Simulation summary

Task: estimate the ωB97X-D3(BJ) result for the gas-phase abstraction Si(CH3)3(N(CH3)2) + OH → Si(CH2)(CH3)2(N(CH3)2) + H2O.
Answer: activation entropy at 298 K and 1 bar (from separated reactants, doublet path) -148.4 J/(mol K) and zero-point contribution to the activation enthalpy (from separated reactants, doublet path) -2.9 kJ/mol